| Compound | Symmetry | Theory | ΔH_f [eV/atom] | observed |
|---|---|---|---|---|
| In2HgO4 | Fd-3m | r²SCAN | -1.42 | - |
| CoY20Si11 | Amm2 | r²SCAN | -0.70 | - |
| ordered Ga0.5Al0.5Sb | R3m | r2SCAN+rVV10 | -0.22 | - |
| platinum ditelluride | P-3m1 | optB88-vdW | -0.37 | formation enthalpy = -14 kcal/mol (298 K) |
| AgCuHgSiSe4 | I-4 | HSE06 | -0.39 | - |
| VMg2O3 | C2/m | HSE06 | -2.70 | - |
| InBa2 | Pnma | r2SCAN+rVV10 | -0.43 | - |
| Sc2Cu2Sr3O5S2 | I4/mmm | HSE06 | -2.55 | - |